{"formula": "the reaction Al(CH3CH(CH2)CH3)2(hfac)* → Al(CH3CH(CH2)CH3)2* + hfac* on Al-terminated θ-CuAl2(001)", "case": "hfac: hexafluoroacetylacetonate", "xc": "optB88-vdW//rev-vdW-DF2", "remark": "the same calculation in rev-vdW-DF2 missed its lab check; DFT didn't follow the whole path", "activation energy (Ea) relative to the adsorbed reactant state [eV]": 0.84, "Ea,app (from the gas-phase reactant) [eV]": -2.16}
{"formula": "CHCHCHCCH* → CHCHCHC* + CH* on Si-terminated CoSi₂(111)", "xc": "r2SCAN+rVV10//rev-vdW-DF2", "remark": "the same calculation in rev-vdW-DF2 missed its lab check; the surface itself rearranges", "activation energy (Ea) relative to the adsorbed reactant state [eV]": 2.32}
{"formula": "Ti(C₆H₆)₂* decomposition to Ti(C₆H₆)* and C₆H₆* over the Si-terminated (210) facet of TiSi (lattice parameters ordered b < c < a)", "xc": "r2SCAN+rVV10//rev-vdW-DF2", "remark": "the same calculation in rev-vdW-DF2 missed its lab check; DFT didn't follow the whole path", "activation energy (Ea) relative to the adsorbed reactant state [eV]": 0.60, "Ea,app (from the gas-phase reactant) [eV]": -0.49}
{"formula": "reaction AlH(Cp)* → AlH* + (Cp)* on Al-terminated RuAl(100)", "xc": "optB88-vdW//rev-vdW-DF2", "remark": "the same calculation in rev-vdW-DF2 missed its lab check; DFT didn't follow the whole path", "activation energy (Ea) relative to the adsorbed reactant state [eV]": 0.36}
{"formula": "dissociation of adsorbed CH₂NH₂ into adsorbed CH₂NH and an adsorbed H atom on Si-terminated IrSi(011) (axes b < a < c)", "xc": "optB88-vdW//rev-vdW-DF2", "remark": "the same calculation in rev-vdW-DF2 missed its lab check", "activation energy (Ea) relative to the adsorbed reactant state [eV]": 1.00}
{"formula": "CH₃NCH* → CH₂NCH* + H* on Ru/Si-terminated RuSi(110) with the CsCl structure", "xc": "rev-vdW-DF2", "remark": "this method missed its lab check", "activation energy (Ea) relative to the adsorbed reactant state [eV]": 1.23}
{"formula": "the reaction TiF3* → TiF2* + F* on Si-terminated C54-TiSi2(111)", "xc": "RPBE//rev-vdW-DF2", "remark": "the saddle has no imaginary mode on a rigid slab", "activation energy (Ea) relative to the adsorbed reactant state [eV]": 0.61}
{"formula": "WOI₃(ads) → WI₃(ads) + O(ads) on Si-terminated tetragonal WSi₂(112)", "xc": "r2SCAN+rVV10//rev-vdW-DF2", "remark": "the same calculation in rev-vdW-DF2 missed its lab check; the surface itself rearranges; the saddle has no imaginary mode on a rigid slab", "activation energy (Ea) relative to the adsorbed reactant state [eV]": 0.22}
{"formula": "surface reaction MoO₂Cl₂_ads → MoO₂Cl_ads + Cl_ads on Mo(110) with 8.0 × 10¹⁴ cm⁻² of preadsorbed Cl", "case": "1.12 nm² cell", "xc": "r2SCAN+rVV10//rev-vdW-DF2", "remark": "the same calculation in rev-vdW-DF2 missed its lab check on clean surfaces' barriers; the layer rearranges into a higher form than its reference, and a lower one may exist", "activation energy (Ea) relative to the adsorbed reactant state [eV]": 0.53, "Ea,app (from the gas-phase reactant) [eV]": -1.48, "coverage-induced shift of the transition-state energy from its clean-surface value, both relative to the gas phase [eV]": 3.57}
{"formula": "Al(N(CH₃)₂)(CH₃)₂* → Al(CH₃)₂* + N(CH₃)₂* on Al₃Sc(111) (mixed Al/Sc termination)", "xc": "RPBE//rev-vdW-DF2", "activation energy (Ea) relative to the adsorbed reactant state [eV]": 0.70, "Ea,app (from the gas-phase reactant) [eV]": 0.30}
{"formula": "reaction Co(Cp)* → Co(cyclo[CCHCHCHCH])* + H* on Co/Si-terminated CoSi(100)", "xc": "optB88-vdW//rev-vdW-DF2", "remark": "the same calculation in rev-vdW-DF2 missed its lab check", "activation energy (Ea) relative to the adsorbed reactant state [eV]": 0.96}
{"formula": "AlCl₃* → AlCl₂* + Cl* on Ir(111)", "xc": "optB88-vdW//rev-vdW-DF2", "remark": "the same calculation in rev-vdW-DF2 missed its lab check", "activation energy (Ea) relative to the adsorbed reactant state [eV]": 0.35, "Ea,app (from the gas-phase reactant) [eV]": -1.69}
{"formula": "dissociation of adsorbed MoOI₃ into MoOI₂* and I* on Si-terminated Mo₃Si(110)", "xc": "RPBE//rev-vdW-DF2", "remark": "the top lies below the separated reactants or products", "activation energy (Ea) relative to the adsorbed reactant state [eV]": -0.07}
{"formula": "reaction RhCp(CO)2* → RhCp(CO)* + CO* on Si-terminated MnP-type RhSi(011) (axes b < a < c)", "xc": "rev-vdW-DF2", "remark": "this method missed its lab check; the barrier may be too low, as DFT didn't follow the whole path", "activation energy (Ea) relative to the adsorbed reactant state [eV]": 0.45, "Ea,app (from the gas-phase reactant) [eV]": -1.52}
{"formula": "CHNH₂* dissociation to CNH₂* + H* on the NiAl(110) surface exposing both Al and Ni", "xc": "RPBE//rev-vdW-DF2", "activation energy (Ea) relative to the adsorbed reactant state [eV]": 0.81}
{"formula": "CH₃N(C)CH* → CH₃NC* + CH* on Rh(111)", "xc": "RPBE//rev-vdW-DF2", "activation energy (Ea) relative to the adsorbed reactant state [eV]": 0.75}